First-principles data

r2SCAN meta-GGA predicts that a Si vacancy near the interface between SiO2 and relaxed Si0.25Ge0.75(001) (1.0 Å into the Si0.25Ge0.75 from interface 1, at a site bonded to 1 Ge + 1 O + 2 Si) (remark: one site in one model; a nearby site is lower; a lower state of another sort isn't counted; includes a wider rearrangement of the stack; its rebonding leaves an atom further out short of a bond; the same calculation in HSE06 missed its lab check) has an ε(0/-1) − E_VBM, Si0.25Ge0.75 of 0.03 eV.